First-principles data

| Crystal | Functional | Remark | Result |
|---|---|---|---|
| In(101)/KMgF3(110) stack | r2SCAN+rVV10 with HSE06 band edges | - | ΦBn 3.00 eV |
| Rh(111)/α-silicon nitride-type Si3N4(0001) stack | r2SCAN+rVV10 | this method failed its lab check | work of interfacial separation per unit area 2.13 J/m2; effective work of adhesion min(W_sep, 2γ_metal) 2.13 J/m2; contact angle (CA) 102 degrees |
| MoP2(010)/Tl2PtCl6(100) interface | r2SCAN+rVV10 | - | d_min (film–substrate) 3.00 angstrom; interfacial dipole shift 0.11 eV |
| Ag2BaS2(10-11) contacted by Cu3Sn(001) | r2SCAN+rVV10 with HSE06 band edges | this method failed a lab check: a barrier's change between two metals on one substrate | ΦBn 0.80 eV; ΦBp 1.19 eV |
| Pt(110)/single-layer WSe2 | r2SCAN+rVV10 | - | unrelaxed work of adhesion 1.521 J/m2; vertical distance between the monolayer and the surface 2.323 angstrom; contact work function 5.363 eV; vacuum level shift on adding the 2D layer -0.910 eV |
| Au(111)/ZnGa2O4(001) stack | r2SCAN+rVV10 | - | interface distance d_int 1.98 angstrom |
| BO0.6N0.6 in contact with 4H-SiC | r2SCAN with hybrid band edges | a learned potential made the glass | valence band offset (VBO, barrier for holes) 0.658 eV |
| ZnCl2(010) with an YCuS2(100) overlayer | r2SCAN+rVV10 with HSE06 band edges | - | valence band lineup (YCuS2 measured from ZnCl2) 1.98 eV; conduction band lineup (YCuS2 measured from ZnCl2) -0.93 eV |